DFT results

Compound & Space group & Theory & Result \\
\hline
Sr$_{2}$Ir$_{2}$Ga$_{3}$ & C2/m, No. 12 & r2SCAN meta-GGA & ρλ product along the least favorable axis 37.0 ×10⁻¹⁶ Ω m² \\
Mn$_{3}$Cr$_{2}$Si$_{3}$O$_{12}$ garnet & - & r2SCAN + SOC & Cr orbital moment for magnetization along the a axis -0.025 Bohr magnetons \\
RbNa$_{2}$I$_{3}$ & Immm, No. 71 & r2SCAN+rVV10 & per-atom electron population of the occupied Rb(4p) states 6.0; occupied Rb 4p band center relative to the valence band maximum -9.93 eV; per-atom electron population of the occupied I(5p) states 5.7; occupied I 5p band center relative to the valence band maximum -1.00 eV \\
BaIn$_{2}$O$_{4}$ & P2$_{1}$/c, No. 14 & r2SCAN meta-GGA & bulk elastic modulus 125 GPa \\
RbGdHgTe$_{3}$ & Cmcm, No. 63 & r2SCAN+rVV10 & maximum spin moment within an atomic sphere 7.02 Bohr magnetons; stabilization energy of the best altermagnetic state over the best competing magnetic state -0.8 meV per magnetic atom \\
YScCuZn & F$\bar{4}$3m, No. 216 & r2SCAN meta-GGA & abs. cross section per particle volume (small sphere in water, 400–700 nm) 23 μm²/μm³; abs. cross section per particle volume (small sphere in water, 700–1350 nm) 8.6 μm²/μm³ \\
CaRhAuSi$_{2}$ & I$\bar{4}$m2, No. 119 & r2SCAN meta-GGA & V$_{zz}$(Ca) -0.40 ×10²¹ V/m²; calcium electric field gradient (EFG) asymmetry parameter 0.00; unsigned quadrupole coupling constant (QCC) of Ca 0.397 MHz; highest NQR transition frequency for Ca 0.085 MHz; V$_{zz}$(Rh) -3.28 ×10²¹ V/m²; rhodium electric field gradient (EFG) asymmetry parameter 0.00 \\
Zr$_{6}$PdSb$_{2}$ & P$\bar{6}$2m, No. 189 & r2SCAN meta-GGA & per-atom electron population of the occupied Sb(5p) states 3.6; mean energy of the filled antimony 5p states measured from the Fermi level -3.63 eV \\
Y$_{3}$BiP$_{2}$ & P$\bar{3}$m1, No. 164 & HSE06 hybrid DFT & calculated E$_{g}$^SOC 0.00 eV \\
C$_{13}$H$_{16}$N$_{4}$O$_{2}$ & P$\bar{1}$, No. 2 & r2SCAN+rVV10 shifted to the HSE06 gap & n(0) 1.78; electronic dielectric constant 3.17; n(589 nm) 1.84; long-wavelength Δn 0.400; refractive-index anisotropy at 589 nm 0.452; V-number 18 \\
Cs$_{2}$SnSe$_{2}$S & C2/m, No. 12 & r2SCAN+rVV10 & effective electron mass at 11° to the [10$\bar{1}$] direction 0.40 m₀; electron effective mass along [010] 0.56 m₀; effective electron mass at 11° to the [101] direction 0.67 m₀ \\
K$_{3}$CoBr$_{5}$ & I4/mcm, No. 140 & r2SCAN+U+rVV10 & per-atom electron population of the occupied K(3p) states 6.0; occupied K 3p band center relative to the valence band maximum -12.35 eV; per-atom electron population of the occupied Co(3d) states 7.3; occupied Co 3d band center relative to the valence band maximum -3.45 eV; per-atom electron population of the occupied Br(4p) states 5.7; occupied Br 4p band center relative to the valence band maximum -1.52 eV \\
SrMoF$_{6}$ & P$\bar{1}$, No. 2 & r2SCAN+U & effective mass of holes in a direction inclined at 2° to [101] 35 m₀ \\
Mg$_{7}$Ag$_{2}$Zn$_{2}$ & Imm2, No. 44 & r2SCAN meta-GGA & lightness in the CIE L*a*b* color space 94; a* -1; b* coordinate in CIELAB colour space 0.00; CIELAB chroma C* 1 \\
MnFe3 & P63/mmc & r2SCAN meta-GGA & plasma frequency 3.03 eV; √⟨v_F²⟩ 2.29 ×10⁵ m/s; ρ$_{0}$ × λ 15.2 ×10⁻¹⁶ Ω m²; ω$_{p}$,min 2.82 eV; maximum plasma energy ħω_p 3.42 eV; product of resistivity and electron mean free path along the most favourable axis 11.6 ×10⁻¹⁶ Ω m² \\
Ta$_{2}$Ni$_{3}$Ge & P6$_{3}$/mmc, No. 194 & r2SCAN meta-GGA & optical dielectric constant (real part, 633 nm) -0.11; imaginary permittivity ε″ at 633 nm 22 \\
Si & Ia-3 & r2SCAN meta-GGA & reflectivity (450 nm) 55 %; reflectivity (550 nm) 48 %; reflectivity (633 nm) 45 %; reflectivity (650 nm) 44 % \\
Na$_{4}$Cd$_{2}$Si$_{3}$O$_{10}$ & C2/c, No. 15 & r2SCAN meta-GGA & V$_{zz}$(Cd) 5.27 ×10²¹ V/m²; cadmium electric field gradient (EFG) asymmetry parameter 0.62 \\
Y$_{2}$Ru$_{2}$Sn & C2/c, No. 15 & r2SCAN meta-GGA & C$_{44}$ 35.0 GPa; C$_{55}$ 43.2 GPa; C$_{66}$ 52.6 GPa; C$_{15}$ -21.5 GPa; C$_{25}$ 2.7 GPa; C$_{35}$ -2.8 GPa \\
Sc$_{2}$Ru$_{5}$Si$_{3}$ & P4/mbm, No. 127 & r2SCAN meta-GGA & E$_{form}$ -0.8 eV per atom \\
Cs$_{2}$RbNbTe$_{4}$ & I$\bar{4}$2m, No. 121 & r2SCAN+rVV10 shifted to the HSE06 gap & calculated onset–gap separation (E$_{onset}$ − E$_{gap}$) 0.02 eV; direct absorption edge (α = 10 μm⁻¹) 2.30 eV; α$_{dir}$(589 nm) 6.2 per μm; ideal solar cell efficiency for a 0.5 μm thick absorber with direct absorption only 25.0 % \\
CuAu$_{2}$InO$_{6}$ & C2/c, No. 15 & r2SCAN+U+rVV10 & per-atom electron population of the occupied Cu(3d) states 9.1; occupied Cu 3d band center relative to the valence band maximum -4.03 eV; per-atom electron population of the occupied Au(5d) states 8.7; occupied Au 5d band center relative to the valence band maximum -4.00 eV; per-atom electron population of the occupied In(5s) states 0.6; occupied In 5s band center relative to the valence band maximum -4.77 eV \\
Cs2CaThTe4 & P2/m & r2SCAN+rVV10 & V$_{zz}$(Ca) 0.60 ×10²¹ V/m²; calcium electric field gradient (EFG) asymmetry parameter 0.29; unsigned quadrupole coupling constant (QCC) of Ca 0.592 MHz; highest NQR transition frequency for Ca 0.126 MHz; V$_{zz}$(Th) -13.4 ×10²¹ V/m²; thorium electric field gradient (EFG) asymmetry parameter 0.59 \\
RbNaPdSb2 & Cmcm & r2SCAN+rVV10 & average volume per atom 30 Å^3/atom \\
Sc5NiPd4 & P4/mmm & r2SCAN meta-GGA & ρλ product along the least favorable axis 9.50 ×10⁻¹⁶ Ω m² \\
MgIn$_{14}$Bi & Amm2, No. 38 & r2SCAN meta-GGA & V$_{zz}$(Mg) 0.28 ×10²¹ V/m²; magnesium electric field gradient (EFG) asymmetry parameter 0.68; unsigned quadrupole coupling constant (QCC) of Mg 1.34 MHz; highest NQR transition frequency for Mg 0.375 MHz; V$_{zz}$(Bi) -27.7 ×10²¹ V/m²; bismuth electric field gradient (EFG) asymmetry parameter 0.00 \\
Ca$_{2}$Ir$_{2}$Zn$_{3}$ & C2/m, No. 12 & r2SCAN meta-GGA & lightness in the CIE L*a*b* color space 79; a* -1; b* coordinate in CIELAB colour space 8; CIELAB chroma C* 8 \\
Tl2ReBr4Cl2 & C2/m & r2SCAN+rVV10 & E above hull 0.0 meV per atom; cohesive energy per atom 3.23 eV per atom; ρ$_{calc}$ 6.40 g/cm3; energy of formation including the spin-orbit interaction -0.820 eV per atom \\
TlNp(SO$_{4}$)$_{2}$ & C2/m, No. 12 & r2SCAN meta-GGA & magnetic moment per atom 0.3 μ_B/atom \\
Y$_{12}$Pd$_{6}$Bi & Im$\bar{3}$, No. 204 & r2SCAN meta-GGA & Y 4d partial density of states at the Fermi level per eV per Y atom 0.58; Pd 4d partial density of states at the Fermi level per eV per Pd atom 0.075; Bi 6s partial density of states at the Fermi level per eV per Bi atom 0.032; Bi 6p partial density of states at the Fermi level per eV per Bi atom 0.22 \\
C6H6N4O4 & P-1 & r2SCAN+rVV10 & E above hull 444 meV per atom; cohesive energy per atom 4.73 eV per atom; ρ$_{calc}$ 1.88 g/cm3 \\
Sr$_{6}$Al$_{7}$O$_{16}$F & I$\bar{4}$2d, No. 122 & r2SCAN meta-GGA & bulk elastic modulus 106 GPa \\